Calculated properties

crystal & symmetry & case & functional & remark & result \\
\hline
C-type Y$_{2}$O$_{3}$ & - & complex formed by substitutional nitrogen on the oxygen site and an yttrium vacancy defect, charge -3, spin 1/2, on the Y site with 6 O at a mean 2.28 Å, about C1 symmetry, nucleus: N with 3 Y at 2.22 to 2.31 Å, part of the defect and with the most spin & hybrid DFT (HSE06) & - & isotropic ¹⁴N hfcc 16.8 MHz; nitrogen-14 anisotropic hyperfine parameter (A∥ − a)/2 35.9 MHz; ¹⁴N nuclear quadrupole coupling constant 6.79 MHz; EFG asymmetry parameter η 0.14; atomic spin population (Voronoi partitioning) 0.906 electrons; net s-electron spin within the atom's projector augmented-wave sphere 0.017 electrons \\
amorphous 2:1:2 indium-gallium-zinc oxide & - & O atom (bonded to 1 In, 2 Ga and 1 Zn; 2.93 Å from the defect) at an O vacancy holding two H (charge +2; as one H on metal and a hydroxyl; the missing O was bonded to 1 In, 1 Ga and 1 Zn; nearest metals Ga at 1.7 Å, In at 2.3 Å, Zn at 2.4 Å, In at 3.3 Å and Zn at 3.4 Å) & LAK on r2SCAN geometries & such values missed their lab check; a learned potential made the glass & ¹⁷O quadrupolar coupling constant C_Q 1.26 MHz \\
indium gallium oxide (amorphous, 3 In per 1 Ga) & - & O atom (neighbours In at 2.07 Å (which has 5 O), In at 2.08 Å (5 O), In at 2.11 Å (5 O); 2.34 Å from the defect) at interstitial H (charge -1; as H on metal; nearest metals In at 1.8 Å, In at 2.1 Å, In at 2.3 Å, In at 2.8 Å and In at 3.5 Å) & HSE06 on r2SCAN geometries & such values missed their lab check; a learned potential made the glass; usually not the lowest form at this charge & ¹⁷O quadrupolar coupling constant C_Q 6.39 MHz; EFG asymmetry parameter η 0.37 \\
monoclinic ZrO2 & P21/c & La on Zr's site next to Nb on Zr's site, charge +1, spin 1/2, about C1 symmetry, nucleus: Nb with 7 O at 1.87 to 2.30 Å, part of the defect, 4.65 Å from the atom with the most spin & PBEsol on HSE06 geometries & transition-metal guests' couplings missed their lab check; a lower, rearranged state exists & isotropic part of the ⁹³Nb hyperfine tensor -0.45 MHz; axial part (A∥ − A$_{iso}$)/2 of the niobium-93 hyperfine tensor 0.17 MHz \\
interstitial H in amorphous In-Sc oxide (In:Sc = 5:1) & - & charge -1, as a hydroxyl whose O is bonded to In at 2.15 Å, In at 2.25 Å, Sc at 2.50 Å, with the next O 1.98 Å from H & DFT (r2SCAN) & a learned potential made the glass; this method's wavenumbers just missed their lab check & calculated harmonic O-H stretch frequency 3614 1/cm; oxygen–hydrogen bond length 0.970 angstrom; Bader charge of H 0.56 e \\
amorphous 1:1:4 indium-gallium-zinc oxide & - & O atom (bonded to 1 In, 1 Ga and 2 Zn at 1.90 to 2.25 Å), quenched, defect-free, sample ID 6 & HSE06 on r2SCAN geometries & such values missed their lab check; a learned potential made the glass & ¹⁷O quadrupolar coupling constant C_Q 3.11 MHz \\
Hf–O bond cleavage of the Hf(OH)$_{3}$–OTi(OH)$_{3}$ cluster (a doped/mixed HfO$_{2}$ model) by H$_{2}$O$_{2}$ in water, O–O bond retained & - & 1 M etchant, 3 more waters treated explicitly, bond from the metal to the incoming group forms first & ωB97M-V/C-PCM//B3LYP-D4 & this method missed its lab check; the change with temperature is unreliable; the metal has fewer neighbors than in many solids, so may react far more easily than its film; the metal may hold too few waters; ωB97M-V's barriers on metals are below measured ones; forms with a further bridge, which can be much lower, were left out & log10 of the per-bond transition state theory rate in s⁻¹ at 80 °C in 1 M etchant 2.6 \\
an extra Ag atom in hydrogenated amorphous silicon nitride (SiN:H) with 20% H & - & Fermi level at mid-gap & DFT (r2SCAN) & not checked against measurements; the glass is a bond-switching model; the guest binds to a flaw of the glass in some cells & charge state with the lowest formation energy 1 e \\
indium zinc oxide (amorphous, 5 In per 1 Zn) & - & O atom (of a hydroxyl; neighbours Zn at 2.01 Å (which has 4 O), In at 2.17 Å (5 O); H at 0.968 Å; 0.97 Å from the defect) at interstitial H (charge +1; as a hydroxyl; nearest metals Zn at 2.4 Å, In at 2.7 Å, In at 2.8 Å, In at 3.0 Å and In at 3.5 Å), 1 eV broadening, energies calibrated against the measured ZnO peak & LAK with a full core hole on r2SCAN geometries & such values missed their lab check; a learned potential made the glass & O K-edge XANES onset energy at σ = 0.25 Mb 532.97 eV; E$_{centroid}$ (O K-edge XAS, 528–548 eV) 539.26 eV; oxygen K-edge absorption peak energy (1st of 2 peaks) 536.1 eV; absorption peak position E$_{peak}$ at the O K edge (peak 2 of 2) 542.5 eV \\
Co substituting for Al at the coincidence interface of RuAl(110) with Si-terminated 3C-SiC(111) & - & one solute atom per 1.64 nm², matched at 13:20 surface cells, rotated by 16.1°, SiC strained by 0.8% and -1.3% & DFT (r2SCAN) & not checked against measurements; an idealized interface, with no sites tried inside the SiC; includes a transfer of charge that parted faces wouldn't have & bulk-to-surface segregation energy (substitutional in RuAl to the SiC fracture face, negative when the surface is preferred) 1.73 eV \\
clean Si(001)-2×1 & - & gain peak (mostly the symmetric Ge-H stretch of GeH3 bonded to Ge) in the infrared difference spectrum (after less before, reacting groups only, field normal to the surface, 20 cm-1 line width) of the step GeH4(g) → GeH3* + H* (at neighbouring atoms of two dimers in one row (bare Ge and bare Ge)), 2.4 nm² cell & r2SCAN+rVV10 & not checked against measurements; the product may have lower forms & IR intensity gained per cell (single-line equivalent at equal height) 25 km/mol \\
NF3 adsorbed on hydroxylated monoclinic HfO2(001), with 7.6 bridging OH per nm² & - & coverage 0.95 per nm², intact & r2SCAN+rVV10 & at best metastable, as a reacted form is lower in r2SCAN+rVV10 & net atoms-in-molecules (Bader) charge on the adsorbate -0.01 e; vacuum level shift upon adsorption -0.15 eV \\
anatase (TiO$_{2}$) & - & substitutional cerium on the titanium site & DD-RSH-CAM & this charge state isn't settled & distance between Ce and its nearest neighbor O in the +4 charge state 2.06 angstrom; off-center distance of the Ce dopant, charge state +4 0.19 angstrom \\
zinc-blende SiGe & - & complex formed by a germanium vacancy defect and a germanium vacancy defect, ordered alloy, total magnetic moment 1 μB for q = -1 and 0 μB for q = -2 & DD-r2SCAN + one-dimensional multiphonon theory with HSE06 coupling & the same atoms are lower as another defect; from an extrapolated curve; such values missed their lab check badly, and real capture can be far faster & direct multiphonon electron capture cross-section at 300 K, charge state -1 3.8e-17 cm² \\
Ge dangling bond with three Ge back-bonds in the near-interface region of Ge(110) covered by GeO$_{2}$ & - & 0.8 Å into the Ge from interface 2, total charge 0, reaction: Ge• + H2 → Ge-H + H & DFT (r2SCAN) & one path at one site in one model; the released atom ends up bonded, not free; not checked against measurements & initial-state energy on the reaction path, measured from the bare neutral dangling bond and isolated H$_{2}$ 0.31 eV; energy at the top of the minimum-energy path relative to the unreacted neutral dangling bond and isolated H$_{2}$ 1.59 eV; final-state energy on the reaction path, measured from the unreacted neutral dangling bond and isolated H$_{2}$ 0.71 eV \\
gaseous NbS2 & - & name: niobium disulfide & binary-encounter-Bethe (BEB) theory on G0W0 levels//ωB97X-D3(BJ) & not checked against measurements & total electron impact ionisation cross-section at 10 eV 0.522 Å²; total electron impact ionisation cross-section at 12 eV 2.38 Å²; total electron impact ionisation cross-section at 15 eV 5.26 Å²; total electron impact ionisation cross-section at 20 eV 8.67 Å²; total electron impact ionisation cross-section at 30 eV 12.6 Å²; total electron impact ionisation cross-section at 50 eV 14.6 Å² \\
wurtzite GaN & P63mc & interstitial Ir, charge 0, spin 1/2, about Cs symmetry, nucleus: Ga with 4 N at 1.91 to 1.96 Å, 4.28 Å from the atom with the most spin & hybrid DFT (HSE06) & - & e²qQ/h for ⁶⁹Ga 3.91 MHz; EFG asymmetry parameter η 0.88; atomic spin population (Voronoi partitioning) 0.000 electrons; net s-electron spin within the atom's projector augmented-wave sphere -0.001 electrons; net p-electron spin within the atom's projector augmented-wave sphere -0.001 electrons; integrated d spin density inside the atomic PAW sphere 0.001 electrons \\
wurtzite ZnO & P6$_{3}$mc & complex formed by substitutional gallium on the zinc site and a zinc vacancy defect, spin state with total moment 2 μB for defect charge +1 and 1 μB for defect charge 0 & HSE06 + one-dimensional multiphonon theory & the carrier changes its orbital on the way; near or past the s-wave limit, so it only shows fast capture; such values missed their lab check badly, and real capture can be far faster & direct nonradiative multiphonon hole capture cross section at T = 300 K, initial charge state 0 2.9e-14 cm²; direct nonradiative multiphonon hole capture cross section at T = 150 K, initial charge state 0 4.4e-14 cm²; direct nonradiative multiphonon hole capture cross section at T = 450 K, initial charge state 0 2.1e-14 cm²; direct multiphonon hole capture coefficient at 300 K for the defect in charge state 0 2.6e-07 cm³/s; apparent activation energy E$_{σ}$ for hole capture at charge 0, from the cross-section near 300 K -0.02 eV \\
a Si dangling bond (backed by three C) with added S near the interface of nitrided SiO2 on the polar faces of 4H-SiC & - & 0.7 Å into the 4H-SiC from interface 1, the Si face, (0001), of 4H-SiC against nitrided SiO2 & HISS & one site in one model; the site was built around H, so may be tight; a lower structure may be missing; its depth differs with its charge; not checked against measurements & binding energy of S relative to a free S atom (positive if bound), charge state 0 before and after binding 3.21 eV; binding energy of S relative to a free S atom (positive if bound), charge state -1 before and after binding 4.50 eV; BE w.r.t. free S atom (positive = bound, midgap E$_{F}$ in 4H-SiC) 3.21 eV; binding energy with respect to free atomic sulfur for a Fermi level at the 4H-SiC conduction-band edge (positive means favourable) 4.50 eV \\
zb-ZnS:Mg with Mg on 4.17% of cation sites & - & fully relaxed Zn$_{46}$Mg$_{2}$S$_{48}$ supercell, one special quasi-random structure & r2SCAN+rVV10 & not checked against measurements & a-axis lattice constant 5.381 angstrom \\
amorphous 5:1:6 indium-gallium-zinc oxide & - & Zn atom (bonded to 3 O and 1 H; to 3 O without the defect; 2.17 Å from the defect) at interstitial H (charge -1; as H on metal; nearest metals Zn at 1.7 Å, In at 1.9 Å, Zn at 2.2 Å, Zn at 3.3 Å and Zn at 3.3 Å) & HSE06 on r2SCAN geometries & such values missed their lab check; a learned potential made the glass; usually not the lowest form at this charge & ⁶⁷Zn quadrupole coupling constant (C_Q) 49.0 MHz \\
the gas-phase ligand exchange TiH2Cl2 + BH3 → TiH3Cl + BH2Cl & - & - & ωB97X-D3(BJ) & - & reaction entropy change ΔS at 298 K and a pressure of 1 bar 8.7 J/(mol K); zero-point energy correction to the reaction enthalpy -2.9 kJ/mol \\
Ta migration along a Σ3 [1$\bar{1}$0](112) symmetric tilt boundary of bcc-Mo & - & - & DFT (r2SCAN) & this method missed its lab check & Ta–V pair migration energy along [1$\bar{1}$0] (Mo sites) 1.46 eV; Ta–V pair migration energy along [11$\bar{1}$] (Mo sites) 1.36 eV \\
sulfur solute at the Σ3[1$\bar{1}$0](112) symmetrical tilt grain boundary in body-centered cubic tungsten & - & substitutional at the most compressed W site, one solute per 0.74 nm² & DFT (r2SCAN) & this method missed its lab check & E$_{seg}$ vs. substitutional solute in bulk W (E$_{seg}$ < 0: segregation favored) -0.16 eV \\